Computed values

At the PBE level, the O_i[0] defect in half-Heusler GdPtBi (24-atom simulation cell) shows a largest shift of a host atom of 0.525 Å. According to PBE, the Te_i[0] defect in NaAgTe [P4/nmm] (24-atom simulation cell) has a largest shift of a host atom of 0.906 Å. At the PBE level, a neutral H interstitial in GaAl2PAs2 [Pm] (24-atom cell) shows a largest shift of a host atom of 0.532 Å. At the r2SCAN level, the La_i[0] defect in La2MnSb4 [P-4m2] (28-atom simulation cell) shows a largest shift of a host atom of 0.284 Å. At the PBE level, the Li_i[0] defect in cadmium sulfide [I-4m2] (-0.5% biaxial strain in the (001) plane, 32-atom supercell) shows a largest shift of a host atom of 0.127 Å. At the PBE level, a neutral H interstitial in diamond cubic Si [Fd-3m] (32-atom cell) shows a largest shift of a host atom of 0.433 Å. According to PBEsol, a neutral H interstitial in Cs2LiInCl6 [Fm-3m] (30-atom cell) has a largest shift of a host atom of 0.484 Å. At the PBE level, the Li_i[0] defect in wurtzite gallium phosphide [P6_3mc] (36-atom simulation cell) shows a largest shift of a host atom of 0.111 Å. According to PBE, the Cu_i[0] defect in AgTaS3 [Cmcm] (30-atom simulation cell) has a largest shift of a host atom of 0.181 Å. At the PBEsol level, a neutral N interstitial in Ti5Te4 [I4/m] (27-atom cell) shows a largest shift of a host atom of 0.207 Å. According to PBE, the V_O[0] defect (site 3 of 3) in KLaTi2O6 [Amm2] (30-atom simulation cell) has a largest shift of a host atom of 0.218 Å. According to PBEsol, a neutral H interstitial in MgGaAlO4 [Imma] (28-atom cell) has a largest shift of a host atom of 0.282 Å. According to PBE+D3(BJ), the Te_i[0] defect in In8TeSSe6 [Cm] (32-atom simulation cell) has a largest shift of a host atom of 1.246 Å. At the PBEsol level, the O_i[0] defect in Na2AuSn [F-43m] (32-atom simulation cell) shows a largest shift of a host atom of 0.584 Å. At the PBEsol level, the V_O[0] defect (next to 1 Ti) in barium titanate [Pm] (30-atom simulation cell) shows a largest shift of a host atom of 0.261 Å. At the r²SCAN+D3(BJ) level, a neutral S interstitial in Sb6SSe4Te4 [Cm] (30-atom cell) shows a largest shift of a host atom of 0.872 Å. According to PBEsol, a neutral Cu interstitial in hcp Cu [P63/mmc] (36-atom cell) has a largest shift of a host atom of 1.203 Å. According to PBEsol, the Al_Hf[0] defect (14-fold site) in Hf3Zr3Al2N2 [Amm2] (30-atom simulation cell) has a largest shift of a host atom of 0.161 Å. According to PBE, the Cd_i[0] defect in zinc-blende cadmium selenide [F-43m] (32-atom simulation cell) has a largest shift of a host atom of 0.208 Å. At the PBEsol level, the H_i[0] defect in Hf3TiO8 [I-42m] (24-atom simulation cell) shows a largest shift of a host atom of 0.379 Å. At the PBE level, the Cu_i[0] defect in wurtzite gallium nitride [P6_3mc] (36-atom simulation cell) shows a largest shift of a host atom of 0.140 Å. According to PBE, the V_Sr[0] defect in strontium pyrotantalate [Fd-3m] (44-atom simulation cell) has a largest shift of a host atom of 0.127 Å. At the r2SCAN level, the Si_i[0] defect in ZrSiC2 [R3m] (64-atom simulation cell) shows a largest shift of a host atom of 0.216 Å. According to LDA, the Hg_i[0] defect in Cd2HgS2Se [Cm] (36-atom simulation cell) has a largest shift of a host atom of 0.790 Å.